Calculated properties

| Crystal | System | Functional | Remark | Result |
|---|---|---|---|---|
| bilayer of GaSe-type Ga2SSe (Se-Ga-Ga-S from the bottom) on GaS in AbbA BaaB stacking | stacking sequence read from the bottom up, capital letters denote anions, lattice-matched by strain | rev-vdW-DF2 | not checked against measurements; sensitive to the choice of valence shells | interlayer spacing between the facing atomic planes 3.226 Å |
| aqueous conversion of [Cu(C9H6NO)(H2O)] (T-shaped, singlet, ligand bound by 1 phenolic O and 1 ring N) to [Cu(C9H7NO)(OH)] (T-shaped, singlet, ligand bound by 1 phenolic OH and 1 ring N, protonated at coordinated phenolic O) | balanced by liquid water; ligand, in any protonation state: 8-hydroxyquinolinate | ωB97M-V/SMD//B3LYP-D4 with 12 explicit outer waters and a learned potential's vibrations | not checked against measurements; unsure by about 10 kJ/mol | standard Gibbs energy change at 25 °C 23.0 kJ/mol |
| rutile titania | iridium on the titanium site (Ir_Ti), M_tot = 0 μ_B at q = -1, M_tot = 1 μ_B at q = -2 | DD-r2SCAN | depends on the cell's size; the host also self-traps holes; such barriers missed their lab check, and real ones can be far lower | classical capture barrier from the configuration-coordinate curves (hole capture at charge -2) 1.91 eV |
| interstitial O atom in the vicinity of the a-Al2O3/a-In3GaZn2O8 interface | located 2.2 Å from interface 1 within a-Al2O3, at q = +2 bonded to 1 Al + 1 In + 1 O, at q = -2 bonded to 2 Al + 1 In | HISS | one site in one model; not converged with the cell's size; the same calculation in HSE06 missed its lab check | transition level above valence band of amorphous In3GaZn2O8 (0/-1) 2.35 eV |